| crystal | symmetry | method | calculated least direct gap [eV] |
|---|---|---|---|
| O4 Rb1 Sc1 Sn1 | Pmn21, orthorhombic | r2SCAN+rVV10 | 3.64 |